First-principles data

La3Y2LuO9 in P3m1; SG4; electron band mass 2.07 mₑ
Sr2NbN3 in C2/c, +1% biaxial strain in the (001) plane; HSE06; calculated energy gap 3.45 eV
Ag2Te2Se in C2/m, -4.5% biaxial strain in the (001) plane; r2SCAN (remark: doubtful); total energy per atom referenced to zero strain 17.55 meV/atom
2H-SnS2, +2.4% [1-100]/[11-20] shear strain; TASK; electron band mass 0.50 mₑ
Pb5Se6 in C2/m; MACE-MPA-0 (machine-learned potential); average volume per atom 30.6 Å^3/atom
Ag2HgSiSTe3 in Cm; r2SCAN; lowest zone-centre optic mode frequency (negative when imaginary) 22.94 cm⁻¹
Sc5HfN6 in C2/m; PET-OMAD-S (machine-learned potential); average volume per atom 11.1 Å^3/atom
Pd2AuTe6 in P-31m, under biaxial strain of -1.2% in the (0001) plane; HSE06 (remark: doubtful); DOS within ~0.2 eV of EF 0.446 states/eV per atom